Simulation summary

DFT-PBE run on ScYSi₂O₇ (C2), point defect Liᵢ (q = 0), 33-atom cell, from the pure elements finished: formation energy = 1.36 eV
DFT-r2SCAN run on Zr₃CN (R3c), point defect Nᵢ (q = 0), 30-atom cell, from the pure elements finished: formation energy = -3.81 eV
DFT-PBE run on Y₂Sc₃N₅ (C2/m), point defect Scᵢ (q = 0), 30-atom cell, from the pure elements (remark: doubtful: it includes the strain energy of another functional's geometry) finished: formation energy = 6.08 eV
PBEsol+D3(BJ) run on CdZn₅O₆ (R3), point defect v_O (q = 0) (site 3 of 4), 24-atom cell, from the pure elements finished: formation energy = 4.29 eV
DFT (LDA) run on cubic perovskite strontium lithium hydride, point defect v_H (q = 0), 40-atom cell, from the pure elements finished: formation energy = 1.73 eV
DFT-PBE run on Pb₄C₃Ge (P4̄m2), point defect C_Pb (q = 0) (next to 2 C), 32-atom cell, from the pure elements (remark: doubtful: it includes the strain energy of another functional's geometry) finished: formation energy = -2.15 eV
PET-MAD-S 1.6 (machine-learned potential) run on TaMoSe₃Te (P3m1), point defect Mo_Se (q = 0) (site 1 of 3), 24-atom cell, from the pure elements (remark: doubtful: it includes the strain energy of another functional's geometry) finished: formation energy = 4.39 eV
PET-OMat-S+D3(BJ) (machine-learned potential) run on Cu₃TeS₃Cl (R3m), point defect v_Cu (q = 0), 32-atom cell, from the pure elements finished: formation energy = 0.37 eV
PBE+D3 run on Zn₂STe (R3m), point defect Zn_Te (q = 0), 28-atom cell, from the pure elements (remark: doubtful: it includes the strain energy of another functional's geometry) finished: formation energy = 2.71 eV
DFT-PBE run on TaTiAl₆ (P6̄m2), point defect Ta_Al (q = 0) (site 1 of 2), 24-atom cell, from the pure elements (remark: doubtful: it includes the strain energy of another functional's geometry) finished: formation energy = 0.15 eV
MACE-MPA-0 (machine-learned potential) run on iron (Fm3̄m), point defect Feᵢ (q = 0), 27-atom cell, from the pure elements finished: formation energy = 4.13 eV
PBE+D3(BJ) run on SiGe5N8 (Cc), neutral Ge vacancy (site 5 of 5), 28-atom cell, from the pure elements (remark: doubtful: it includes the strain energy of another functional's geometry) finished: formation energy = 8.68 eV
DFT-PBEsol run on cubic aluminium phosphide, point defect P_Al (q = 0), 54-atom cell, P-rich finished: formation energy = 1.69 eV
DFT-PBE run on MgZnF₄ (Cmmm), point defect v_Zn (q = 0), under -2% of biaxial strain in the (001) plane ({001} on the underlying tetragonal axes), 24-atom cell, from the pure elements finished: formation energy = 8.44 eV
MACE-MPA-0 (machine-learned potential) run on Ti₆Ni₇Ga₁₆ (Fm3̄m), point defect Niᵢ (q = 0), 29-atom cell, from the pure elements finished: formation energy = -0.51 eV
DFT-r2SCAN run on Ti₂GaAl (Cmmm), point defect v_Al (q = 0), 32-atom cell, from the pure elements (remark: doubtful: it includes the strain energy of another functional's geometry) finished: formation energy = 2.76 eV
PET-OMAD-S (machine-learned potential) run on hexagonal Laves phase Be₂Mo, point defect Mo_Be (q = 0) (site 2 of 2), 36-atom cell, Be-rich finished: formation energy = 3.85 eV
DFT-PBEsol run on Cs₂ClI (R3̄m), point defect Clᵢ (q = 0), 28-atom cell, from the pure elements (remark: doubtful: it includes the strain energy of another functional's geometry) finished: formation energy = 0.58 eV
PET-OMat-S (machine-learned potential) run on zirconium titanate (Pnc2), point defect v_Ti (q = 0), 24-atom cell, from the pure elements finished: formation energy = 15.14 eV
PET-MAD-S 1.6 (machine-learned potential) run on Zn₄SSeTe₂ (P3m1), point defect S_Te (q = 0) (site 2 of 2), 32-atom cell, from the pure elements finished: formation energy = -0.80 eV
DFT (LDA) run on WSTe (P6̄m2), point defect S_Te (q = 0), under -1.2% of biaxial strain in the (0001) plane, 24-atom cell, from the pure elements (remark: doubtful: it includes the strain energy of another functional's geometry) finished: formation energy = -2.17 eV
RPBE run on Hf₃SSe₅ (Cm), point defect v_Hf (q = 0) (next to 1 S and 5 Se), 27-atom cell, from the pure elements (remark: doubtful: it includes the strain energy of another functional's geometry) finished: formation energy = 6.73 eV
TPSS run on Mg₂GaAl₃O₈ (Cm), point defect v_O (q = 0) (site 1 of 8), 28-atom cell, from the pure elements (remark: doubtful: it includes the strain energy of another functional's geometry) finished: formation energy = 6.35 eV
SevenNet-l3i5 (machine-learned potential) run on B₆N₅P (R3), point defect B_P (q = 0), 48-atom cell, from the pure elements finished: formation energy = -0.77 eV